Compound & Symmetry & Method & Result \\
\hline
NbV2O6 & P1 & r²SCAN+U & mass per unit volume 4.69 g/cm^3; formation energy with respect to competing phases 69 meV/atom \\
Ge3Te4 & R-3m & optB86b-vdW & mass per unit volume 6.30 g/cm^3; formation energy with respect to competing phases 26 meV/atom; DOS at the Fermi level 0.63 per eV per atom \\